{"formula": "LiBaSi₂BO₇", "sg": "C2, No. 5", "xc": "r2SCAN", "density [g/cm^3]": 3.92, "energy above the convex hull of competing phases [meV per atom]": 10, "cohesive energy (E_coh) [eV/atom]": 6.23}
{"formula": "CoF₃", "sg": "C2/c, No. 15", "measured": "CoF3 (R-3c): cohesive energy = 3.77 eV per atom (heats of formation); CoF3 (hexagonal, R-3c): density = 3.88 g/cm³", "xc": "r2SCAN", "density [g/cm^3]": 4.01, "energy above the convex hull of competing phases [meV per atom]": -120, "cohesive energy (E_coh) [eV/atom]": 4.00}
{"formula": "Cs₂AgCl₃", "sg": "Pnma, No. 62", "xc": "r2SCAN+rVV10", "density [g/cm^3]": 3.95, "energy above the convex hull of competing phases [meV per atom]": 6, "cohesive energy (E_coh) [eV/atom]": 3.23}
{"formula": "LaRuGe", "sg": "P4/nmm", "xc": "r2SCAN+rVV10", "density [g/cm^3]": 7.93, "energy above the convex hull of competing phases [meV per atom]": -19, "cohesive energy (E_coh) [eV/atom]": 5.74, "D(E_F) [per eV per atom]": 0.79}
{"formula": "TaNbN₃", "sg": "Pnma, No. 62", "xc": "r2SCAN", "density [g/cm^3]": 10.52, "energy above the convex hull of competing phases [meV per atom]": 61, "cohesive energy (E_coh) [eV/atom]": 6.94, "D(E_F) [per eV per atom]": 0.24}
{"formula": "Cu₂ZnO₃", "sg": "I4̄m2, No. 119", "xc": "r2SCAN", "density [g/cm^3]": 5.98, "energy above the convex hull of competing phases [meV per atom]": 39, "cohesive energy (E_coh) [eV/atom]": 3.98}
{"formula": "CaNiV₂O₅", "sg": "C222₁, No. 20", "xc": "r2SCAN+U", "density [g/cm^3]": 4.98}
{"formula": "LaPt₂Si₂", "sg": "P4/nmm, No. 129", "xc": "r2SCAN", "density [g/cm^3]": 10.62, "energy above the convex hull of competing phases [meV per atom]": -83, "cohesive energy (E_coh) [eV/atom]": 6.11, "D(E_F) [per eV per atom]": 0.49}
{"formula": "Hf₂NiPt", "sg": "Amm2, No. 38", "xc": "r2SCAN", "density [g/cm^3]": 14.53, "energy above the convex hull of competing phases [meV per atom]": 20, "cohesive energy (E_coh) [eV/atom]": 6.61, "D(E_F) [per eV per atom]": 0.50}
{"formula": "Mn₃C", "sg": "I4̄, No. 82", "case": "spin polarisation off", "measured": "Mn3C (Pnma): density = 7.53 g/cm³ (X-ray)", "xc": "r2SCAN", "density [g/cm^3]": 8.36, "cohesive energy (E_coh) [eV/atom]": 4.00, "D(E_F) [per eV per atom]": 0.932}
{"formula": "LuSI", "sg": "Pmmn, No. 59", "measured": "LuSI (hexagonal): density = 5.7 g/cm³ (X-ray density)", "xc": "r2SCAN+rVV10", "density [g/cm^3]": 5.75, "energy above the convex hull of competing phases [meV per atom]": -18, "cohesive energy (E_coh) [eV/atom]": 5.04}
{"formula": "ZnFe2S4", "sg": "I-4", "xc": "r2SCAN", "density [g/cm^3]": 3.51, "cohesive energy (E_coh) [eV/atom]": 3.85}